fluorinated monoclinic HfO2(-111) surface (18.3 F/nm²), Hf atom (bonded to 4 Cl, and to 2 F of the surface) of intact adsorbed HfCl4, adsorbed at a surface density of 0.76 × 10¹⁴ per cm²; r²SCAN ΔSCF on r²SCAN+rVV10 geometries (remark: its lab check passed, but had no case like this; the surface is metastable, as it has a lower form; partly dissociated, with a bond stretched by over 18%; its calibration, in a metal, may not carry over; a bond of the surface opens; less sure for a transition metal in a compound); Hf 4f7/2 binding energy (referenced to the vacuum level of the adsorbate-free surface, calibrated to one measured line) 23.66 eV